Computed values

| crystal | symmetry | system | method | remark | result |
|---|---|---|---|---|---|
| C dangling bond (three Si back bonds) near the interface of SiO2 with the polar faces of 4H-SiC | - | 0.8 Å into the 4H-SiC from interface 2, the C face, (000-1), of 4H-SiC against SiO2, total charge +1, reaction: C-H + H in a bond of the channel → bare C + H2 | HISS + transition-state theory with a kT/h prefactor | one path at one site in one model; an end point may not be fully relaxed; more than one step, with one saddle converged; the same calculation in HSE06 missed its lab check | log10 kr (s⁻¹, ZPE-corrected, T = 125 °C) 7.3; log10 kr (s⁻¹, ZPE-corrected, T = 400 °C) 9.8 |
| Cu | Fm-3m | free-standing 1.07 nm thick (100) film, 6 atomic layers, with 7.8 O atoms/nm² adsorbed in an ordered layer on the top face, 300 K, current along [001] | DFT-r2SCAN | not checked against measurements | conductance per unit width in the ballistic limit 11.2 G₀/nm; ballistic Landauer conductance per cross-sectional area G/A 0.809 ×10¹⁵ S/m²; ballistic conductance per unit area relative to bulk 0.731; conductivity normalised by its bulk value at the same constant τ 0.604; ballistic conductance normalised by that of the bare film for the same transport direction 0.796 |
| bare Ru(0001) | - | reaction HfCl4 → HfCl3* + Cl* at a full inhibitor layer of pentanenitrile (bound by BuCN → C5H8N* + ½ H2; 2.5 per nm²), less one molecule per cell,, 1.57 nm² cell, gas at 10 Pa | transition-state theory on rev-vdW-DF2//r²SCAN+rVV10 | not checked against measurements; other bonds change too; the product can fall back, so it assumes a further step that takes 1 s; with estimated vibrations | log10 of the net rate per site in s⁻¹ at 150 °C, ignoring competing reactions -1.6; log10 of the net rate per site in s⁻¹ at 250 °C, ignoring competing reactions -1.2; log10 of the net rate per site in s⁻¹ at 350 °C, ignoring competing reactions -0.9 |
| gas-phase SnFI3 fragmenting into SnI3 and atomic fluorine | - | - | ωB97M-V//ωB97X-D3(BJ) | not checked against measurements | bond strength (BDE, 0 K) 4.47 eV |
| Sn-doped orthorhombic Pbcn HfO2 with 18.8% of cation sites doped | - | zero external stress, random alloy modelled by one Hf26Sn6O64 SQS | DFT-r2SCAN | not checked against measurements | relative energy with respect to the ferroelectric Pca2_1 phase -45.0 meV per formula unit |
| neutral Sc atom interacting with a neutral Te atom in vacuum | - | lowest electronic state identified | scalar-relativistic r²SCAN | - | highest occupied orbital eigenvalue εH at 2 Å -4.07 eV; highest occupied orbital eigenvalue εH at 2.2 Å -4.24 eV |
| PH3/(2×1)-O/Mo(110) with half a monolayer of threefold-site O | - | molecular adsorbate, areal density 0.89 nm⁻² | RPBE | - | d_min(P_ads-Mo_surf) 2.55 angstrom |
| Pca2₁ HfO2 with 6.25% Y on cation sites and compensating vacancies on 1.56% of O sites, dopants filling adjacent cation planes perpendicular to the b axis in turn | - | stress-free Hf30Y2O63 supercell, uniform polarization switching with interchange of the polar and nonpolar layers | DFT (LDA) | not checked against measurements | energy of the switched state relative to the initial state, with the dopant sites unchanged 10.4 meV per formula unit; Ps along c (ΔP/2) 52.1 μC/cm² |
| reaction 3 Ir(EtCp)(cod)(g) + 5/2 Si2H6(g) → Ir3Si5(s) + 3 cyclo[C(CHCH3)CHCHCHCH](g) + 3 CHCCCH(g) + 6 C2H2(g) + 18 H2(g) | - | cod: 1,5-cyclooctadiene | rev-vdW-DF2 | this method missed its lab check, putting depositions too far uphill | ZPE-uncorrected reaction energy (electronic energies only) 26.16 eV; free energy change of the reaction at 200 °C, 1 bar of each gas 5.49 eV; free energy change of the reaction at 300 °C, 1 bar of each gas 1.92 eV; free energy change of the reaction at 400 °C, 1 bar of each gas -1.71 eV |
| elementary step Al(CH3)Cl* → Al(CH3)* + Cl* at the Al/Sc-terminated (111) surface of Al3Sc | - | - | r²SCAN+rVV10//rev-vdW-DF2 | the same calculation in rev-vdW-DF2 missed its lab check | activation energy from the adsorbed reactant 0.19 eV |
| a-InGaZnO4 with a surface OH coverage of 6.9 per nm² | - | reaction O-[C3H9Si]* + MoO2Cl2 → O-MoO2Cl* + [C3H9Si]Cl at a full inhibitor layer of (dimethylamino)trimethylsilane (bound by SiMe3(NMe2) + H* → SiC3H9* + C2H7N; 3.4 per nm²), less one molecule per cell,, lateral cell area 1.16 nm², under 10 Pa of gas | transition-state theory on optB88-vdW//r²SCAN+rVV10 | not checked against measurements; an unconfirmed saddle; one patch of a glass that a learned potential made; other bonds change too; the slab has a lower form; with estimated vibrations | log10 of the net rate per site in s⁻¹ at 250 °C, ignoring competing reactions -6.2; log10 of the net rate per site in s⁻¹ at 400 °C, ignoring competing reactions -4.7; log10 of the net rate per site in s⁻¹ at 550 °C, ignoring competing reactions -3.8 |
| gas-phase dissociation ZrCl3(Me-amd)⁻ → ZrCl2(Me-amd)⁻ + Cl | - | Me-amd: N,N'-dimethylacetamidinato | ωB97M-V//ωB97X-D3(BJ) | not checked against measurements; a ground state's spin is unsure | E_diss at 0 K 5.25 eV |
| amorphous InGaZnO_x (In/Ga/Zn molar ratio 4/1/1) | - | O atom (bonded to 3 In; 3.18 Å from the defect) at an O vacancy (charge +2; the missing O was bonded to 4 In; nearest metals In at 2.2 Å, In at 2.2 Å, In at 2.7 Å, In at 3.4 Å and In at 3.7 Å) | DFT-r2SCAN | such values missed their lab check; a learned potential made the glass; includes a lasting rearrangement of the glass | ¹⁷O quadrupolar coupling constant C_Q 4.84 MHz; asymmetry parameter η of the electric field gradient tensor 0.37 |
| reaction Ta((CH3)3CN)(CH3NCH2)(N(CH3)2)2* → Ta((CH3)3CN)(N(CH3)2)2* + CH3NCH2* on Si-terminated TaSi2(10-12) | - | - | rev-vdW-DF2 | this method puts whole depositions too far uphill | ΔE of reaction with adsorbates at infinite separation -1.23 eV |
| gas-phase ion-pair dissociation e⁻ + RhBr(CO) → Rh(CO)⁺ + Br⁻ + e⁻ | - | - | ωB97M-V//ωB97X-D3(BJ) | not checked against measurements | thermochemical threshold at 0 K 7.14 eV |
| gas-phase ion-pair dissociation e⁻ + Si2H4 → Si2H3⁺ + H⁻ + e⁻ | - | parent molecule: disilene | CCSD(T)//ωB97X-D3(BJ) | not checked against measurements | thermochemical threshold at 0 K 10.18 eV |
| zinc(II) selenide | No. 216 | ISF lying in the (111) plane, spacing between periodic images d = 46 Å | DFT-r2SCAN | not checked against measurements; a shift away from the gap comes only from the repetition | calculated BGN -0.004 eV; valence band edge shift with respect to the perfect crystal 0.005 eV; conduction-band-edge shift with respect to the defect-free crystal, ΔE_CBM 0.009 eV |
| amorphous Si3N4 with 4.3×10¹⁴ cm⁻² NH2 and 4.3×10¹⁴ cm⁻² NH | - | Si2Cl6 adsorbed, lateral cell area 1.16 nm², under 10 Pa of gas | transition-state theory on optB88-vdW//r²SCAN+rVV10 | not checked against measurements; includes a surface proton's move; one patch of a glass that a learned potential made; the slab has a lower form | log10 of the equilibrium fractional coverage by the intact molecule at 250 °C, ignoring reactions -3.1 |
| amorphous InGaZnO_x (In/Ga/Zn molar ratio 2/2/1) | - | Ga atom (bonded to 4 O; 3.45 Å from the defect) at interstitial H (charge -1; as H on metal; nearest metals Zn at 1.6 Å, In at 2.0 Å, In at 3.3 Å, Ga at 3.4 Å and In at 3.6 Å) | HSE06 on r²SCAN geometries | such values missed their lab check; a learned potential made the glass; usually not the lowest form at this charge; includes a lasting rearrangement of the glass; the sign means little, as η is near 1 | quadrupole interaction constant C_Q of the ⁷¹Ga nucleus -18.5 MHz |
| zirconium monocarbide | No. 225 | vacancy-mediated migration of copper, on the Zr sublattice, in a pair with one Zr vacancy | optB86b-vdW on r²SCAN geometries | not checked against measurements | solute–vacancy binding enthalpy at 0 K (positive when the pair is bound) 3.36 eV |
| bare InP(110) | - | N atom (in C6H18HfN3; bonded to 2 C and Hf; one of 2 alike) of the adsorbed product of the step Hf(NMe2)4 → Hf(NMe2)3* + NMe2*, coverage 0.68 per nm² | HSE06 ΔSCF on r²SCAN+rVV10 geometries | not checked against measurements; the product may have lower forms | N 1s binding energy shift relative to N bonded to 2 C and one Hf in gas-phase TDMAH 0.21 eV |
| non-crystalline In-Zn oxide of metal composition In:Zn = 1:3 | - | O atom (bonded to 2 In and 2 Zn; 3.05 Å from the defect) (the lower in coupling of 2 such) at an O vacancy holding one H (charge +1; as H on metal; the missing O was bonded to 1 In and 3 Zn; nearest metals Zn at 2.0 Å, Zn at 2.0 Å, In at 2.4 Å, Zn at 2.4 Å and Zn at 3.2 Å) | DFT-r2SCAN | such values missed their lab check; a learned potential made the glass | ¹⁷O quadrupolar coupling constant C_Q -0.78 MHz; asymmetry parameter η of the electric field gradient tensor 0.74 |
| neutral Li atom interacting with a neutral Pt atom in vacuum | - | lowest electronic state found, head-on collision, vs. center-of-mass energy | scalar-relativistic CCSD(T) | not checked against measurements | r_min at 300 eV 0.538 angstrom; r_min at 1000 eV 0.3551 angstrom; r_min at 3000 eV 0.2225 angstrom |
| gaseous CoCl2(NHMe2)⁺ | - | quintet, cation of: dichloro(dimethylamine)cobalt | ωB97M-V//ωB97X-D3(BJ) | - | electronic energy of the triplet state with respect to the quintet state 0.29 eV |